Calculated properties

r2SCAN meta-GGA gives Si5O(AsO4)6 (P-31c) a compression modulus of 81 GPa.